Computed values

With DFT-PBEsol, we obtain for cubic GaFeMn2 (remark: doubtful) a formation energy of -0.11 eV per atom.

Calculations on cubic TiTaRe4 intermetallic (space group #216) with RPA@r²SCAN yield a formation energy of -0.10 eV per atom.

With hybrid DFT (HSE06), we obtain for monoclinic YMn3Ga9 intermetallic (space group #12) (remark: doubtful: it includes the strain energy of another functional's geometry) a formation energy of -0.09 eV per atom.

Calculations on trigonal tantalum tungsten nitride TaWN2 (space group #164) with WC yield a formation energy of -0.97 eV per atom.

With PET-OMat-S (machine-learned potential), we obtain for rhombohedral AlIn4AsSb4 (space group #160) a formation energy of -0.14 eV per atom.

With DFT (r2SCAN), we obtain for PbBi2O4 (space group C2/m) a formation energy of -1.10 eV per atom.

Calculations on trigonal Sr2CN2H2 (space group #164) with DFT (r2SCAN) yield a formation energy of -0.86 eV per atom.

Calculations on cubic Laves phase Ir2U with optPBE-vdW (remark: doubtful) yield a formation energy of -0.61 eV per atom.

Calculations on orthorhombic Co2Ag3Cu3 intermetallic (space group #38) with DFT (LDA) (remark: doubtful: it includes the strain energy of another functional's geometry) yield a formation energy of 0.27 eV per atom.

Calculations on monoclinic calcium scandium sulfide Ca2Sc3S6 (space group #12) with hybrid DFT (HSE06) yield a formation energy of -2.22 eV per atom.

Calculations on monoclinic cadmium bismuth oxide CdBi2O6 (space group #12) with DFT (LDA) (remark: doubtful: it includes the strain energy of another functional's geometry) yield a formation energy of -1.02 eV per atom.

Calculations on In2Ti2O7 (space group C2/m) with SevenNet-l3i5 (machine-learned potential) yield a formation energy of -2.37 eV per atom.